First-principles data

CHCHCHCHCHO + O → CHCHCCHCHO + OH reaction with all species adsorbed on Ru(0001) | optB88-vdW//rev-vdW-DF2 (remark: not checked against measurements) | reaction energy (each species adsorbed separately): 0.47 eV
the reaction MoOCl4* → MoOCl3* + Cl* on Mo(110) precovered with 5.3 O per nm², 1.12 nm² cell | rev-vdW-DF2 (remark: this method puts whole depositions too far uphill; the layer rearranges into a higher form than its reference, and a lower one may exist; an adsorbed state may be short-lived; it may split as it lands) | reaction energy (each species adsorbed separately): -0.87 eV